Simulation summary

With B2GP-PLYP-D3(BJ)//ωB97X-D3(BJ), we obtain for gaseous MoO(OMe)2⁻ (doublet, anion of: dimethoxooxomolybdenum) a ΔE_elec (quartet − doublet) of 0.43 eV.
With ωB97M-V//ωB97X-D3(BJ), we obtain for gaseous PtBr2⁺ (doublet, cation of: platinum dibromide) (remark: a ground state's spin is unsure) a ΔE_elec (quartet − doublet) of 0.02 eV.
Calculations on gaseous WF3(OH)⁻ (doublet, anion of: trifluoro(hydroxo)tungsten) with ωB97M-V//ωB97X-D3(BJ) yield a ΔE_elec (quartet − doublet) of 0.29 eV.
Calculations on gaseous MoOCl(OMe)⁻ (doublet, anion of: chloro(methoxo)oxomolybdenum) with ωB97M-V//ωB97X-D3(BJ) yield a ΔE_elec (quartet − doublet) of 0.33 eV.
Calculations on gaseous MoO(NH2)2⁻ (doublet, anion of: diamidooxomolybdenum) with ωB97M-V//ωB97X-D3(BJ) yield a ΔE_elec (quartet − doublet) of 0.35 eV.
Calculations on gaseous Rh(CO)(NO)⁺ (doublet, cation of: carbonyl(nitrosyl)rhodium) with B2GP-PLYP-D3(BJ)//ωB97X-D3(BJ) (remark: spin-contaminated) yield a ΔE_elec (quartet − doublet) of 0.34 eV.
With B2GP-PLYP-D3(BJ)//ωB97X-D3(BJ), we obtain for gaseous Hf(EtCp)(NMe2)⁻ (doublet, anion of: (dimethylamido)(ethylcyclopentadienyl)hafnium) (remark: spin-contaminated) a ΔE_elec (quartet − doublet) of 0.49 eV.
With ωB97M-V//ωB97X-D3(BJ), we obtain for gaseous Fe(CO)3(NCMe)⁻ (doublet, anion of: (acetonitrile)tricarbonyliron) a ΔE_elec (quartet − doublet) of 0.36 eV.
With B2GP-PLYP-D3(BJ)//ωB97X-D3(BJ), we obtain for gaseous Ir(O2CH)⁻ (doublet, rearranged, anion of: (formato)iridium) (remark: a ground state's spin is unsure; spin-contaminated) a ΔE_elec (quartet − doublet) of -0.05 eV.
With B2GP-PLYP-D3(BJ)//ωB97X-D3(BJ), we obtain for gaseous RuCl3(OH)⁺ (doublet, cation of: trichloro(hydroxo)ruthenium) a ΔE_elec (quartet − doublet) of 0.36 eV.